Computed values

We ran r²SCAN+rVV10 on a freestanding HfO2 membrane with (010) faces and 6 cation layers, derived from the polar oIII polymorph (Pca2_1) (polar axis [001], H2O-covered surfaces (2 H2O/26 Å² each)) (remark: not checked against measurements; sensitive to the arrangement of H; the k-mesh can miss a band edge) and found that its electron affinity from the bulk CBM, averaged over both surfaces is 2.25 eV. We ran one-shot HSE06 on r²SCAN+rVV10 orbitals and geometries on an unsupported (110) nanosheet comprising 6 cationic layers of t-Hf0.5Zr0.5O2 (P42/nmc) (indexing basis (a, b, c) = (3.6, 3.6, 5.2) Å, interleaved Hf and Zr planes, ε_∥ = -1.5% (biaxial), both faces bare) (remark: not checked against measurements; it may have no barrier to the lower form; only metastable; the k-mesh can miss a band edge) and found that its electron affinity from the bulk CBM, averaged over both surfaces is 3.02 eV. When a freestanding (-111)-oriented monoclinic ZrO2 (P21/c) thin film with a thickness of 5 cation layers (adsorbate density 1 HF/44 Å² on each face) is calculated with r²SCAN+rVV10 (remark: not checked against measurements; sensitive to the arrangement of H; the k-mesh can miss a band edge), the electron affinity from the bulk CBM, averaged over both surfaces is 2.60 eV. When an unsupported ultrathin film of rutile-phase TiO2 (P42/mnm) consisting of 4 cation planes parallel to (110) (+2% in-plane biaxial strain, unpassivated) is calculated with r²SCAN+rVV10 (remark: not checked against measurements; the k-mesh can miss a band edge), the electron affinity from the bulk CBM, averaged over both surfaces is 5.08 eV.